| Formula | Space group | System | Functional | Result |
|---|---|---|---|---|
| Ru5Sn7 | I4mm | In_Sn (site 3 of 3), 1 out of 21 | DFT-r2SCAN | density of states within about 0.4 eV of the Fermi energy 0.656 states/eV per atom |
| Ga5NAs4 | Imm2 | V_As^0 (site 2 of 2), 30-atom supercell | optB88-vdW | density of states within about 0.4 eV of the Fermi energy 0.116 states/eV per atom |
| RhCu | P4/nmm | - | HSE12s | density of states within about 0.4 eV of the Fermi energy 0.537 states/eV per atom |
| Zr3Ti3GeSi2 | P31m | neutral Zr vacancy, 27-atom cell | DFT-HSE06 | density of states within about 0.4 eV of the Fermi energy 0.551 states/eV per atom |
| RhPt5In2 | Pbam | - | DFT-r2SCAN | density of states within about 0.4 eV of the Fermi energy 0.743 states/eV per atom |
| NbV5Mo2 | I4/mmm | - | DFT-r2SCAN | density of states within about 0.4 eV of the Fermi energy 1.296 states/eV per atom |
| Y6AlSb2 | P-62m | V_Y^0 (11-fold site), 27-atom supercell | DFT (LDA) | density of states within about 0.4 eV of the Fermi energy 1.315 states/eV per atom |
| CoNi2CuAl4 | P4mm | V_Cu^0, 32-atom supercell | DFT-r2SCAN | density of states within about 0.4 eV of the Fermi energy 0.351 states/eV per atom; near-EF spin polarization 5.96 %; max. atomic spin moment ms 0.799 μ_B |
| Ca2Pd6Sb | C2/m | Au_Pd (10-fold site), 1 out of 24 | rMS-RPBEl | density of states within about 0.4 eV of the Fermi energy 0.459 states/eV per atom |
| CaPd2O4 | I4_1/a | - | AM05 | density of states within about 0.4 eV of the Fermi energy 0.741 states/eV per atom |
| Mg2Pt6B | Fm-3m | V_Mg^0, 36-atom supercell | AM05 | density of states within about 0.4 eV of the Fermi energy 0.576 states/eV per atom |
| Ag5Al7 | Cmmm | Sn_Al (next to 7 Ag and 5 Al), 7.14% Sn-doped | rev-vdW-DF2 | density of states within about 0.4 eV of the Fermi energy 0.325 states/eV per atom |
| Cu2SiTe4 | P-42m | In_Cu, 1 out of 8 | DFT-HSE06 | density of states within about 0.4 eV of the Fermi energy 0.526 states/eV per atom |
| Ru2Al3 | I4/mmm | Ta_Ru, 1 out of 10 | mBEEF | density of states within about 0.4 eV of the Fermi energy 0.271 states/eV per atom |
| SrCa2Zn2 | P4/mbm | - | DFT-PBEsol | density of states within about 0.4 eV of the Fermi energy 0.801 states/eV per atom |
| Au7Zn | Fm-3m | Al_Zn, 1 out of 4 | DFT-HSE06 | density of states within about 0.4 eV of the Fermi energy 0.256 states/eV per atom |
| TiNbZn4 | F-43m | - | DFT-r2SCAN | density of states within about 0.4 eV of the Fermi energy 0.935 states/eV per atom |
| skutterudite PrRu4P12 | - | P_Ru^0, 34-atom supercell | PBEsol+SOC | density of states within about 0.4 eV of the Fermi energy 0.410 states/eV per atom; total spin moment ms of the cell 4.707 μ_B; max. atomic spin moment ms 2.006 μ_B; maximum absolute m_orb over all atomic sites 1.353 μ_B |
| Hf4C3S | R-3m | neutral Hf vacancy (3-fold site), 32-atom cell | rev-vdW-DF2 | density of states within about 0.4 eV of the Fermi energy 0.146 states/eV per atom |
| L12 TaRh3 | Pm-3m | Pb substituting for Ta, 1 in 8 | rMS-RPBEl | density of states within about 0.4 eV of the Fermi energy 0.574 states/eV per atom |
| Y2ZnAl | Amm2 | neutral Zn vacancy, 24-atom cell | DFT (LDA) | density of states within about 0.4 eV of the Fermi energy 1.113 states/eV per atom |
| Pt7Cu5 | C2 | Ni_Pt (site 3 of 5), 1 out of 21 | DFT-PBEsol | density of states within about 0.4 eV of the Fermi energy 0.946 states/eV per atom |
| Ti2WAl | Fm-3m | - | optB88-vdW | density of states within about 0.4 eV of the Fermi energy 0.689 states/eV per atom |
| Mo3VSe4Te4 | P1 | v_Te^0 (site 3 of 4), 24-atom supercell | optPBE-vdW | density of states within about 0.4 eV of the Fermi energy 0.470 states/eV per atom; near-EF spin polarization -4.16 %; total spin moment ms of the cell 0.706 μ_B; max. atomic spin moment ms 0.321 μ_B |